[r²SCAN+rVV10] SnO2 (structure type: anatase), stress-free, space group I41/amd (remark: not checked against measurements): average Sn bond length = 2.059 Å, minimum Sn bond distance d_min = 2.051 Å, CN_eff(Sn) = 6, maximum Sn displacement from the ideal position = 0.00 Å, maximum O displacement from the ideal position = 0.04 Å